Simulation summary

| crystal | case | theory | remark | result |
|---|---|---|---|---|
| H atom transfer from adsorbed C2H2 to the Si-terminated C54-TiSi2(111) surface, leaving CHC* | - | harmonic transition-state theory on rev-vdW-DF2 | this method missed its lab check on barriers | decadic logarithm of the forward rate coefficient in s⁻¹ at 200 °C -3.7; decadic logarithm of the forward rate coefficient in s⁻¹ at 300 °C -0.7; decadic logarithm of the forward rate coefficient in s⁻¹ at 400 °C 1.4; log10(k_rev/s⁻¹) at 300 °C, per site at unit coverages 3.2; base-10 logarithm of the reactive sticking coefficient at 300 °C 0.0 |
| step in which adsorbed MoI4 and adsorbed SiCl3 react to give adsorbed MoI3 and adsorbed SiCl3I on Si-terminated Mo3Si(110) | - | harmonic transition-state theory on rev-vdW-DF2 | this method missed its lab check on barriers | log10(kf/s⁻¹) at 200 °C, per site at unit coverages 5.1; log10(kf/s⁻¹) at 300 °C, per site at unit coverages 6.5; log10(kf/s⁻¹) at 400 °C, per site at unit coverages 7.4 |
| the reaction H2* → 2 H* on Si-terminated TaSi2(10-12) | - | harmonic transition-state theory on r²SCAN+rVV10//rev-vdW-DF2 | the same calculation in rev-vdW-DF2 missed its lab check on barriers; DFT didn't follow the whole path | decadic logarithm of the forward rate coefficient in s⁻¹ at 200 °C 4.1; decadic logarithm of the forward rate coefficient in s⁻¹ at 300 °C 5.1; decadic logarithm of the forward rate coefficient in s⁻¹ at 400 °C 5.8; log10(k_rev/s⁻¹) at 300 °C, per site at unit coverages 1.2; base-10 logarithm of the reactive sticking coefficient at 300 °C -6.2 |
| conversion of adsorbed AlI3 and adsorbed NiCl2 into adsorbed AlClI3 and adsorbed NiCl on Al/Ni-terminated NiAl(110) | - | harmonic transition-state theory on RPBE//rev-vdW-DF2 | close to its periodic image, so may depend on the cell's size; only an estimate, as no saddle converged; further bonds break past the saddle | log10(kf/s⁻¹) at 200 °C, per site at unit coverages 3.1; log10(kf/s⁻¹) at 300 °C, per site at unit coverages 4.7; log10(kf/s⁻¹) at 400 °C, per site at unit coverages 5.8 |
| formation of C* and OH* from CH* and O* on the Ru(0001) facet | - | harmonic transition-state theory on RPBE//rev-vdW-DF2 | - | log10(kf/s⁻¹) at 200 °C, per site at unit coverages -5.8; log10(kf/s⁻¹) at 300 °C, per site at unit coverages -2.4; log10(kf/s⁻¹) at 400 °C, per site at unit coverages 0.0; log10(k_rev/s⁻¹) at 300 °C, per site at unit coverages 4.2 |
| surface step AlH2(acac)* → AlH2* + acac* on the Mo(110) surface | acac: acetylacetonate | harmonic transition-state theory on optB88-vdW//rev-vdW-DF2 | the same calculation in rev-vdW-DF2 missed its lab check on barriers; DFT didn't follow the whole path | decadic logarithm of the forward rate coefficient in s⁻¹ at 200 °C 9.4; decadic logarithm of the forward rate coefficient in s⁻¹ at 300 °C 10.1; decadic logarithm of the forward rate coefficient in s⁻¹ at 400 °C 10.6; log10(k_rev/s⁻¹) at 300 °C, per site at unit coverages 10.4; base-10 logarithm of the reactive sticking coefficient at 300 °C 0.0 |
| the reaction ScCl* + H* → Sc* + HCl* on Sc/Si-terminated ScSi(010) (axes c < a < b) | - | harmonic transition-state theory on optB88-vdW//rev-vdW-DF2 | the same calculation in rev-vdW-DF2 missed its lab check on barriers; the program warned about an electronic state; freeing the products takes more than this barrier; probably too high; only an estimate, as no saddle converged; a reactant or product has no intact minimum | log10(kf/s⁻¹) at 200 °C, per site at unit coverages -18.3; log10(kf/s⁻¹) at 300 °C, per site at unit coverages -12.5; log10(kf/s⁻¹) at 400 °C, per site at unit coverages -8.4 |
| the reaction NH3* → NH2* + H* on Al/Co-terminated CoAl(110) | - | harmonic transition-state theory on RPBE//rev-vdW-DF2 | - | decadic logarithm of the forward rate coefficient in s⁻¹ at 200 °C 2.4; decadic logarithm of the forward rate coefficient in s⁻¹ at 300 °C 4.1; decadic logarithm of the forward rate coefficient in s⁻¹ at 400 °C 5.4; log10(k_rev/s⁻¹) at 300 °C, per site at unit coverages 1.6; base-10 logarithm of the reactive sticking coefficient at 300 °C -7.9 |
| reaction Al(CH3CH(CH2)CH3)2* → Al(CH3CH(CH2)CH3)* + CH3CH(CH2)CH3* on Al-terminated γ-TiAl(110) | - | harmonic transition-state theory on r²SCAN+rVV10//rev-vdW-DF2 | the same calculation in rev-vdW-DF2 missed its lab check on barriers; no saddle, as the path falls straight to the products; the slab's lower magnetic state isn't used | decadic logarithm of the forward rate coefficient in s⁻¹ at 200 °C 12.2; decadic logarithm of the forward rate coefficient in s⁻¹ at 300 °C 12.3; decadic logarithm of the forward rate coefficient in s⁻¹ at 400 °C 12.3; log10(k_rev/s⁻¹) at 300 °C, per site at unit coverages 11.2 |
| the reaction CH3CH(CH)OH* → CH3C(CH)OH* + H* on Rh(111) | - | harmonic transition-state theory on r²SCAN+rVV10//rev-vdW-DF2 | the same calculation in rev-vdW-DF2 missed its lab check on barriers; the slab's lower magnetic state isn't used | decadic logarithm of the forward rate coefficient in s⁻¹ at 200 °C 9.4; decadic logarithm of the forward rate coefficient in s⁻¹ at 300 °C 10.1; decadic logarithm of the forward rate coefficient in s⁻¹ at 400 °C 10.6; log10(k_rev/s⁻¹) at 300 °C, per site at unit coverages 5.3 |
| reaction Ti(N(CH3)2)2Cl2* → Ti(N(CH3)2)Cl2* + N(CH3)2* on Al-terminated Al3Ti(110) | - | harmonic transition-state theory on rev-vdW-DF2 | this method missed its lab check on barriers | decadic logarithm of the forward rate coefficient in s⁻¹ at 200 °C 6.9; decadic logarithm of the forward rate coefficient in s⁻¹ at 300 °C 8.1; decadic logarithm of the forward rate coefficient in s⁻¹ at 400 °C 8.9; log10(k_rev/s⁻¹) at 300 °C, per site at unit coverages 5.0; base-10 logarithm of the reactive sticking coefficient at 300 °C 0.0 |
| the reaction N2H4* + Cl* → NH2NH* + HCl* on N/Ti-terminated TiN(100) | - | harmonic transition-state theory on rev-vdW-DF2 | this method missed its lab check on barriers; freeing the products takes more than this barrier; only an estimate, as no saddle converged; a reactant or product has no intact minimum | log10(kf/s⁻¹) at 200 °C, per site at unit coverages -0.8; log10(kf/s⁻¹) at 300 °C, per site at unit coverages 1.9; log10(kf/s⁻¹) at 400 °C, per site at unit coverages 3.7 |
| surface reaction AlClF_ads → AlCl_ads + F_ads on RhAl(110), Al/Rh termination | - | harmonic transition-state theory on optB88-vdW//rev-vdW-DF2 | the same calculation in rev-vdW-DF2 missed its lab check on barriers | decadic logarithm of the forward rate coefficient in s⁻¹ at 200 °C 4.5; decadic logarithm of the forward rate coefficient in s⁻¹ at 300 °C 6.0; decadic logarithm of the forward rate coefficient in s⁻¹ at 400 °C 7.0; log10(k_rev/s⁻¹) at 300 °C, per site at unit coverages 10.9 |
| the reaction CH3CCHCCH2* → CH2CCHCCH2* + H* on Al-terminated θ-CuAl2(001) | - | harmonic transition-state theory on rev-vdW-DF2 | this method missed its lab check on barriers | decadic logarithm of the forward rate coefficient in s⁻¹ at 200 °C 2.9; decadic logarithm of the forward rate coefficient in s⁻¹ at 300 °C 4.5; decadic logarithm of the forward rate coefficient in s⁻¹ at 400 °C 5.7; log10(k_rev/s⁻¹) at 300 °C, per site at unit coverages 8.9 |
| SiHF2* → SiF2* + H* step on the Ni-terminated δ-Ni2Si(100) slab (axes b < a < c) | - | harmonic transition-state theory on optB88-vdW//rev-vdW-DF2 | the same calculation in rev-vdW-DF2 missed its lab check on barriers | decadic logarithm of the forward rate coefficient in s⁻¹ at 200 °C 10.1; decadic logarithm of the forward rate coefficient in s⁻¹ at 300 °C 10.8; decadic logarithm of the forward rate coefficient in s⁻¹ at 400 °C 11.3 |
| surface reaction PH2_ads → PH_ads + H_ads on CoSi(100), Co/Si termination | - | harmonic transition-state theory on r²SCAN+rVV10//rev-vdW-DF2 | the same calculation in rev-vdW-DF2 missed its lab check on barriers; the slab's lower magnetic state isn't used | decadic logarithm of the forward rate coefficient in s⁻¹ at 200 °C 9.9; decadic logarithm of the forward rate coefficient in s⁻¹ at 300 °C 10.5; decadic logarithm of the forward rate coefficient in s⁻¹ at 400 °C 11.0; log10(k_rev/s⁻¹) at 300 °C, per site at unit coverages 8.5 |